DFT results

t-phase HfO2 (P42/nmc) with 6.25% Be (cation-site basis) and 3.12% compensating O vacancies (O-site basis), stress-free, one quasi-random Hf30Be2O62 cell | r²SCAN+rVV10 (remark: the tetragonal cell is distorted, and is tetragonal only on average) | average effective coordination number of Be 3.4 | average first-shell bond length of Be 1.611 Å | average effective coordination number of Hf 6.5 | average first-shell bond length of Hf 2.126 Å | average effective coordination number of O 3.1 | average first-shell bond length of O 2.078 Å
wurtzite BeO with 50% Zn on the cation sublattice, stress-free, one quasi-random Be24Zn24O48 cell | r²SCAN+rVV10 | average effective coordination number of Be 3.9 | average first-shell bond length of Be 1.669 Å | average effective coordination number of Zn 4.0 | average first-shell bond length of Zn 1.949 Å | average effective coordination number of O 3.3 | average first-shell bond length of O 1.748 Å
(001)-oriented rock-salt MgO/BeO superlattice, 3 and 1 cation planes in turn, stress-free, space group P21 | r²SCAN+rVV10 (remark: not checked against measurements; functionals give different space groups) | effective CN of Be atoms 2.9 | maximum beryllium offset with respect to its site in the ideal structure 0.64 Å | maximum oxygen offset with respect to its site in the ideal structure 0.30 Å
wurtzite BeO with 16.7% Zn on the cation sublattice, stress-free, one quasi-random Be40Zn8O48 cell | r²SCAN+rVV10 | average effective coordination number of Be 4.0 | average first-shell bond length of Be 1.660 Å | average effective coordination number of Zn 4.0 | average first-shell bond length of Zn 1.908 Å | average effective coordination number of O 3.7 | average first-shell bond length of O 1.675 Å